{"compound": "SrTl3", "space_group": "Pm-3m, #221", "method": "DFT (r2SCAN)", "net spin moment [μ_B/atom]": 0.00}
{"compound": "H3P2O2Cl3", "space_group": "Cm, #8", "method": "r2SCAN+D4", "net spin moment [μ_B/atom]": 0.00}
{"compound": "CoNi5Ga", "space_group": "Cm, #8", "method": "DFT (r2SCAN)", "remark": "the magnetic order is undecided", "net spin moment [μ_B/atom]": 0.61}
{"compound": "CaZn2N2", "space_group": "P-3m1, #164", "method": "r2SCAN+rVV10", "net spin moment [μ_B/atom]": 0.00}
{"compound": "CaFe3Ti4O12", "space_group": "Im-3, #204", "method": "DFT (r2SCAN)", "net spin moment [μ_B/atom]": 0.00}
{"compound": "Ba2La2Co4O11", "space_group": "Cmmm, #65", "method": "DFT (r2SCAN)", "net spin moment [μ_B/atom]": 0.00}
{"compound": "GdAuAl2", "space_group": "Cmcm, #63", "method": "DFT (r2SCAN)", "net spin moment [μ_B/atom]": 0.00}
{"compound": "Sc3Hf3NiGa2", "space_group": "P-62m, #189", "method": "DFT-PBE", "net spin moment [μ_B/atom]": 0.00}